Computed values

1. PbZn₃S₄ in No. 221: DFT (PBEsol) formation energy -0.40 eV/atom
2. Ge3Te4 in C2/m: DFT-LDA (remark: doubtful: it includes the strain energy of another functional's geometry) formation energy -0.02 eV/atom
3. Hf2Se3Te in Pm, sheet, 1 layer: rVV10 formation energy -1.04 eV/atom
4. AgRh₂Zr₂ in No. 127: SCAN+rVV10 (remark: doubtful: it includes the strain energy of another functional's geometry) formation energy -0.69 eV/atom
5. BiSnCuAu in No. 156: r2SCAN meta-GGA formation energy 0.00 eV/atom
6. NiSrF₆ in No. 166: r²SCAN-L (remark: doubtful: it includes the strain energy of another functional's geometry) formation energy -2.60 eV/atom
7. LuScO3 in Pnma: SevenNet-l3i5 (machine-learned potential) formation energy -3.56 eV/atom
8. NiV₆P in No. 143: HSE06 hybrid DFT (remark: doubtful: it includes the strain energy of another functional's geometry) formation energy -0.43 eV/atom
9. FeVTa₂ in No. 123: DFT (PBEsol) formation energy -0.14 eV/atom
10. PtRb₄AsP in No. 12: MACE-MPA-0 (machine-learned potential) formation energy -0.38 eV/atom
11. Zr₃S₂Se₃Te in No. 8: HSE06+D3(BJ) (remark: doubtful: it includes the strain energy of another functional's geometry) formation energy -1.53 eV/atom
12. BaSr3Sn2Te6 in P1: DFT (PBEsol) formation energy -1.22 eV/atom
13. ordered Hf₀.₅Zr₀.₅Se₃ in No. 2: DFT-LDA (remark: doubtful: it includes the strain energy of another functional's geometry) formation energy -1.06 eV/atom
14. ordered Si₀.₂₅Ge₀.₇₅ in No. 122: DFT-LDA (remark: doubtful: it includes the strain energy of another functional's geometry) formation energy 0.01 eV/atom
15. La₄SiP₂Se in No. 2: PET-MAD-S 1.6 (machine-learned potential) formation energy -1.66 eV/atom
16. Ba2ThAg2Se5 in C2/m: r²SCAN+SOC (remark: doubtful: it includes the strain energy of another functional's geometry) formation energy -1.65 eV/atom